## YZr$_{3}$N (yttrium zirconium nitride) (Pmn2$_{1}$)
a learned potential, on slabs that it relaxed and DFT didn't results
average surface energy of the equilibrium crystal shape from slabs relaxed with a machine-learned potential rather than DFT: 1.80 J/m²
area fraction of the dominant facet family in the Wulff shape (MLIP-relaxed slabs, no DFT relaxation): 32 %
Wulff shape flatness (MLIP-relaxed slabs, no DFT relaxation): 1.172
equilibrium morphology elongation (slabs optimised with an ML potential, not with DFT): 1.05
sphericity of the equilibrium crystal shape from slabs relaxed with a machine-learning potential rather than DFT: 0.95

## Gd$_{3}$InO$_{6}$ (gadolinium indium oxide) (Ia$\bar{3}$)
a learned potential, on slabs that it relaxed and DFT didn't results
average surface energy of the equilibrium crystal shape from slabs relaxed with a machine-learned potential rather than DFT: 1.05 J/m²
area fraction of the dominant facet family in the Wulff shape (MLIP-relaxed slabs, no DFT relaxation): 100 %
Wulff shape flatness (MLIP-relaxed slabs, no DFT relaxation): 1
equilibrium morphology elongation (slabs optimised with an ML potential, not with DFT): 1
sphericity of the equilibrium crystal shape from slabs relaxed with a machine-learning potential rather than DFT: 0.846

## chalcopyrite silver gallium selenide
a learned potential, on slabs that it relaxed and DFT didn't results
average surface energy of the equilibrium crystal shape from slabs relaxed with a machine-learned potential rather than DFT: 0.50 J/m²
area fraction of the dominant facet family in the Wulff shape (MLIP-relaxed slabs, no DFT relaxation): 40 %
Wulff shape flatness (MLIP-relaxed slabs, no DFT relaxation): 1
equilibrium morphology elongation (slabs optimised with an ML potential, not with DFT): 1.18
sphericity of the equilibrium crystal shape from slabs relaxed with a machine-learning potential rather than DFT: 0.928

## Zr3GeO8 (I-42m), face: (0 0 1)
a learned potential, on slabs that it relaxed and DFT didn't results
average surface energy of the equilibrium crystal shape from slabs relaxed with a machine-learned potential rather than DFT: 1.77 J/m²
area fraction of the dominant facet family in the Wulff shape (MLIP-relaxed slabs, no DFT relaxation): 39 %
Wulff shape flatness (MLIP-relaxed slabs, no DFT relaxation): 1.1
equilibrium morphology elongation (slabs optimised with an ML potential, not with DFT): 1
sphericity of the equilibrium crystal shape from slabs relaxed with a machine-learning potential rather than DFT: 0.96
proportion of the equilibrium habit covered by {001} faces, based on MLP-relaxed slabs without DFT re-relaxation: 10 %

## LiZr2(PO4)3 (P21/c)
a learned potential, on slabs that it relaxed and DFT didn't results
average surface energy of the equilibrium crystal shape from slabs relaxed with a machine-learned potential rather than DFT: 1.19 J/m²
area fraction of the dominant facet family in the Wulff shape (MLIP-relaxed slabs, no DFT relaxation): 30 %
Wulff shape flatness (MLIP-relaxed slabs, no DFT relaxation): 1.47
equilibrium morphology elongation (slabs optimised with an ML potential, not with DFT): 1.07
sphericity of the equilibrium crystal shape from slabs relaxed with a machine-learning potential rather than DFT: 0.90

## K-In compound KIn$_{4}$ (I4/mmm), face: (0 0 1)
a learned potential, on slabs that it relaxed and DFT didn't results
average surface energy of the equilibrium crystal shape from slabs relaxed with a machine-learned potential rather than DFT: 0.60 J/m²
area fraction of the dominant facet family in the Wulff shape (MLIP-relaxed slabs, no DFT relaxation): 45 %
Wulff shape flatness (MLIP-relaxed slabs, no DFT relaxation): 1
equilibrium morphology elongation (slabs optimised with an ML potential, not with DFT): 1.17
sphericity of the equilibrium crystal shape from slabs relaxed with a machine-learning potential rather than DFT: 0.96
proportion of the equilibrium habit covered by {001} faces, based on MLP-relaxed slabs without DFT re-relaxation: 4 %

## thortveitite-type manganese pyrovanadate
a learned potential, on slabs that it relaxed and DFT didn't results
average surface energy of the equilibrium crystal shape from slabs relaxed with a machine-learned potential rather than DFT: 0.67 J/m²
area fraction of the dominant facet family in the Wulff shape (MLIP-relaxed slabs, no DFT relaxation): 38 %
Wulff shape flatness (MLIP-relaxed slabs, no DFT relaxation): 1.18
equilibrium morphology elongation (slabs optimised with an ML potential, not with DFT): 1.139
sphericity of the equilibrium crystal shape from slabs relaxed with a machine-learning potential rather than DFT: 0.92

## Ti3P-type Nb$_{3}$Si
a learned potential, on slabs that it relaxed and DFT didn't results
average surface energy of the equilibrium crystal shape from slabs relaxed with a machine-learned potential rather than DFT: 2.764 J/m²
area fraction of the dominant facet family in the Wulff shape (MLIP-relaxed slabs, no DFT relaxation): 23 %
Wulff shape flatness (MLIP-relaxed slabs, no DFT relaxation): 1
equilibrium morphology elongation (slabs optimised with an ML potential, not with DFT): 1.04
sphericity of the equilibrium crystal shape from slabs relaxed with a machine-learning potential rather than DFT: 0.98

## Sr$_{4}$V$_{4}$O$_{11}$ (strontium vanadium oxide) (Pm)
a learned potential, on slabs that it relaxed and DFT didn't results
average surface energy of the equilibrium crystal shape from slabs relaxed with a machine-learned potential rather than DFT: 1.119 J/m²
area fraction of the dominant facet family in the Wulff shape (MLIP-relaxed slabs, no DFT relaxation): 26 %
Wulff shape flatness (MLIP-relaxed slabs, no DFT relaxation): 1.07
equilibrium morphology elongation (slabs optimised with an ML potential, not with DFT): 1.06
sphericity of the equilibrium crystal shape from slabs relaxed with a machine-learning potential rather than DFT: 0.95

## MgNi$_{3}$B$_{2}$ (magnesium nickel boride) (P6$_{4}$22)
a learned potential, on slabs that it relaxed and DFT didn't results
average surface energy of the equilibrium crystal shape from slabs relaxed with a machine-learned potential rather than DFT: 2.441 J/m²
area fraction of the dominant facet family in the Wulff shape (MLIP-relaxed slabs, no DFT relaxation): 32 %
Wulff shape flatness (MLIP-relaxed slabs, no DFT relaxation): 1
equilibrium morphology elongation (slabs optimised with an ML potential, not with DFT): 1.12
sphericity of the equilibrium crystal shape from slabs relaxed with a machine-learning potential rather than DFT: 0.97

## wolframite indium tantalate (P2/c)
a learned potential, on slabs that it relaxed and DFT didn't results
average surface energy of the equilibrium crystal shape from slabs relaxed with a machine-learned potential rather than DFT: 1.35 J/m²
area fraction of the dominant facet family in the Wulff shape (MLIP-relaxed slabs, no DFT relaxation): 32 %
Wulff shape flatness (MLIP-relaxed slabs, no DFT relaxation): 1.18
equilibrium morphology elongation (slabs optimised with an ML potential, not with DFT): 1.26
sphericity of the equilibrium crystal shape from slabs relaxed with a machine-learning potential rather than DFT: 0.92

## Zr-Zn-In compound ZrZnIn (Cmmm)
a learned potential, on slabs that it relaxed and DFT didn't results
average surface energy of the equilibrium crystal shape from slabs relaxed with a machine-learned potential rather than DFT: 1.64 J/m²
area fraction of the dominant facet family in the Wulff shape (MLIP-relaxed slabs, no DFT relaxation): 44.3 %
Wulff shape flatness (MLIP-relaxed slabs, no DFT relaxation): 1.05
equilibrium morphology elongation (slabs optimised with an ML potential, not with DFT): 1.07
sphericity of the equilibrium crystal shape from slabs relaxed with a machine-learning potential rather than DFT: 0.95